α-cristobalite SiO2(101) with 4.9 single silanols per nm², reaction O-Zr(MeCp)2(OMe)* + O3 → O-Zr(MeCp)(OMe)(MeCpO3)* (oxidant's insertion; following O-H* + Zr(MeCp)2Me(OMe) → O-Zr(MeCp)2(OMe)* + CH4; the grafted Zr is bonded to one O of the surface), 1.63 nm² cell by rev-vdW-DF2//r²SCAN+rVV10 (remark: not checked against measurements; one determinant describes ozone poorly) -> surface reaction barrier from the adsorbed reactant, E_act 0.10 eV, ΔETS with reactants at infinite separation as reference -0.55 eV, reverse activation barrier, largest minimum-to-saddle rise 0.33 eV, overall reaction barrier, maximum energy rise from any state to a subsequent state 0.10 eV
otherwise H-passivated Ge(001)-2×1 surface, reaction I* + H* → HI(g) (recombinative desorption) at facing atoms of two dimer rows (Ge-I and Ge-H), 2.56 nm² cell by rev-vdW-DF2//r²SCAN+rVV10 (remark: r2SCAN+rVV10 missed its lab check on barriers; no saddle was found) -> Ea 2.50 eV